tin-doped InAlP2 (P-4m2) containing 3.4×10²⁰ cm⁻³ of substitutional Sn_Al (3.12% of that sublattice), long-range-ordered alloy, regularly spaced neutral dopants, constrained to the pristine r2SCAN cell, no SO coupling / LAK on r2SCAN geometries (remark: not checked against measurements) / share of the conduction band edge on Sn 1.6 % / spin splitting of the conduction band edge (minority minus majority) 0.007 eV